At the r²SCAN level, F diffusion along the (11-21)[1-100] symmetric tilt grain boundary in hcp Ru (remark: this method missed its lab check) shows a migration barrier of the pair of substitutional F and a vacancy on Ru sites (along [1-100]) of 1.93 eV, a migration barrier of the pair of substitutional F and a vacancy on Ru sites (along [11-2-6]) of 1.97 eV, a migration barrier of the interstitial F (along [1-100]) of 0.82 eV and a migration barrier of the interstitial F (along [11-2-6]) of 0.82 eV.